Formula  Symmetry  System  Functional  Calculated band gap [eV]
Bi₂S₂Se  Immm  -  HISS  1.34
Lu₃Au₅  P6̄2m  -  DFT-LDA  0.00
CsPbBr3  Cmcm  -  HSE06 hybrid DFT  3.61
La₂Sc₂BiSb (1 0 0)  I4mm  9.0 Å slab  DFT (PBEsol)  0.00